First-principles data

Mg3SeTe2 (P-3m1)
functional: PET-OMat-S (machine-learned potential)
heat of formation: -0.93 eV/atom

BeHfSi (P63/mmc, No. 194)
functional: PET-MAD-S 1.6 (machine-learned potential)
heat of formation: -0.68 eV/atom

Mg6GaSb (Pmm2)
functional: DFT (PBEsol)
heat of formation: -0.09 eV/atom

SrCaTi2O6 (P4/mmm)
functional: DFT (PBE)
heat of formation: -3.13 eV/atom

NbC (P63/mmc)
functional: RPBE
remark: doubtful: it includes the strain energy of another functional's geometry
heat of formation: -0.56 eV/atom
measured: NbC (NaCl type, Fm-3m): formation enthalpy = -33.6 kcal/mol (298 K)

AgCuNiSn (F-43m, No. 216)
functional: DFT (PBE)
heat of formation: 0.07 eV/atom

BaHfNCl (R3m, No. 160)
functional: DFT (PBE)
heat of formation: -1.24 eV/atom

Cs2SnPbBr3Cl3 (Pmmm, No. 47)
functional: DFT (PBEsol)
heat of formation: -1.44 eV/atom

SnSi5 (P3m1, No. 156)
functional: DFT (PBE)
heat of formation: 0.11 eV/atom

Be2PdZnAl2 (Pm)
functional: PET-OMat-S (machine-learned potential)
heat of formation: -0.03 eV/atom

Fe2CoNi (I-4m2, No. 119)
functional: SCAN
remark: doubtful: it includes the strain energy of another functional's geometry
heat of formation: -0.06 eV/atom

Ag2AuI3 (P-3m1, No. 164)
functional: r²SCAN+D3(BJ)-ATM
remark: doubtful: it includes the strain energy of another functional's geometry
heat of formation: -0.26 eV/atom

CaMg4La (F-43m, No. 216)
functional: DFT (PBE)
heat of formation: -0.13 eV/atom

ZnGeO3 (C2/m)
functional: DFT (LDA)
remark: doubtful: it includes the strain energy of another functional's geometry
heat of formation: -1.86 eV/atom

Pd3Bi2AlCl2 (I-4m2)
functional: DFT (LDA)
heat of formation: -0.55 eV/atom

GaSc3N4 (P4/mmm)
functional: DFT (PBE)
heat of formation: -1.40 eV/atom